With PBEsol, we obtain for a neutral Ba vacancy defect in Ba2PdAu3Ga4 [P-4m2] (pure-element reservoirs, 30-atom supercell) a formation energy of 3.35 eV. With r²SCAN, we obtain for a neutral In vacancy defect in Au2Zn2In [I4/mmm] (pure-element reservoirs, 25-atom supercell) a formation energy of 0.70 eV. With MACE-MPA-0 (machine-learned potential), we obtain for neutral interstitial N in Rh2Pt9Au [P4/mmm] (pure-element reservoirs, 24-atom supercell) a formation energy of 1.86 eV. Calculations on a neutral Ge vacancy defect (site 2 of 3) in La2Pt3AgGe4 [P-4m2] (pure-element reservoirs, 30-atom supercell) with HSE06 (remark: doubtful: it includes the strain energy of another functional's geometry) yield a formation energy of 1.71 eV. Calculations on a neutral Hf vacancy defect (site 3 of 4) in Hf4TiS4Se6 [P3m1] (pure-element reservoirs, 45-atom supercell) with r2SCAN+D3(BJ) yield a formation energy of 7.94 eV. With HSE06, we obtain for a neutral Zn vacancy defect (next to 4 Al, 4 Ta and 4 Zn) in Ta2Zn3Al3 [Pmmm] (pure-element reservoirs, 32-atom supercell) (remark: doubtful: it includes the strain energy of another functional's geometry) a formation energy of 1.27 eV. With PBEsol, we obtain for a neutral Ge self-interstitial in CoGeTe [Pbca] (pure-element reservoirs, 24-atom supercell) a formation energy of 3.47 eV. With HSE06, we obtain for a neutral Ba vacancy defect in Ba2AuAg3Sn4 [P-4m2] (pure-element reservoirs, 30-atom supercell) (remark: doubtful: it includes the strain energy of another functional's geometry) a formation energy of 3.78 eV. With HSE06, we obtain for a neutral Zr vacancy defect (17-fold site) in Zr5Pb3P [P6_3/mcm] (pure-element reservoirs, 36-atom supercell) (remark: doubtful: it includes the strain energy of another functional's geometry) a formation energy of 2.87 eV. With PBEsol, we obtain for a neutral Se vacancy (next to 2 Bi, 3 In and 1 La) in LaIn2BiSe4 [P2/m] (32-atom cell, from the pure elements) a formation energy of 2.01 eV. With mBEEF, we obtain for a neutral Au vacancy (site 2 of 2) in Au2Ag [Pnma] (24-atom cell, Au-rich) (remark: doubtful: it includes the strain energy of another functional's geometry) a formation energy of 0.57 eV. With vdW-DF-cx, we obtain for neutral Ti on the Au site in Ti4AuInN2 [P-6m2] (pure-element reservoirs, 32-atom supercell) (remark: doubtful: it includes the strain energy of another functional's geometry) a formation energy of 0.72 eV. Calculations on neutral Ga on the La site in La3MnGaSe7 [P6_3] (pure-element reservoirs, 24-atom supercell) with SevenNet-0 (machine-learned potential) (remark: not the ground state) yield a formation energy of 4.89 eV. Calculations on a neutral N vacancy defect (site 6 of 8) in Sc2In3Ga3N8 [Cm] (pure-element reservoirs, 32-atom supercell) with r2SCAN+D3(BJ) (remark: doubtful: it includes the strain energy of another functional's geometry) yield a formation energy of 2.61 eV. With r²SCAN, we obtain for a neutral Pt vacancy defect in YRhPt2 [P4/mmm] (pure-element reservoirs, 32-atom supercell) a formation energy of 2.02 eV. With rSCAN, we obtain for a neutral Se vacancy defect (site 5 of 6) in Cd5ZnSe6 [P1] (pure-element reservoirs, 24-atom supercell) (remark: doubtful: it includes the strain energy of another functional's geometry) a formation energy of 2.92 eV. Calculations on a neutral Ni vacancy defect (site 2 of 3) in ScNi7 [P-6m2] (Sc-rich environment, 24 atoms per supercell) with optB86b-vdW (remark: doubtful: it includes the strain energy of another functional's geometry) yield a formation energy of 0.86 eV. With PET-OMAD-S (machine-learned potential), we obtain for a neutral Ti self-interstitial in Ti3N [P6_322] (N-rich environment, 24 atoms per supercell) a formation energy of 4.52 eV. Calculations on a neutral vanadium vacancy defect in orthorhombic perovskite ScVO3 (pure-element reservoirs, 40-atom supercell) with HSE06 (remark: doubtful: it includes the strain energy of another functional's geometry) yield a formation energy of 4.93 eV. Calculations on a neutral Y vacancy in Mg3Y3Ir2Zn [P31m] (27-atom cell, from the pure elements) with HSE06 (remark: doubtful: it includes the strain energy of another functional's geometry) yield a formation energy of 1.59 eV. With PET-MAD-S 1.6 (machine-learned potential), we obtain for a neutral Zn-on-Bi antisite in Pd9ZnBi2 [P4/mmm] (24-atom cell, from the pure elements) a formation energy of -0.16 eV. With BEEF-vdW, we obtain for neutral Au on the Pt site (site 3 of 3) in La4Pt3Au [Pmm2] (pure-element reservoirs, 32-atom supercell) (remark: doubtful: it includes the strain energy of another functional's geometry) a formation energy of 0.77 eV. Calculations on neutral La on the Mg site in MgLaGa2Al [I-4m2] (pure-element reservoirs, 25-atom supercell) with r2SCAN+SOC (remark: doubtful: it includes the strain energy of another functional's geometry) yield a formation energy of 1.44 eV. Calculations on a neutral Ba vacancy defect (9-fold site) in Ba6Au2Al [Fmmm] (pure-element reservoirs, 27-atom supercell) with HSE06 (remark: doubtful: it includes the strain energy of another functional's geometry) yield a formation energy of 0.94 eV.